Calculated properties

## CaSn3Se2S2 (P4/mmm), +1% biaxial strain in the (001) plane
r²SCAN results
mean atomic volume: 26 Å³ per atom

## Os2P2NF (Pc)
LDA results
E$_{form}$: -0.4 eV/atom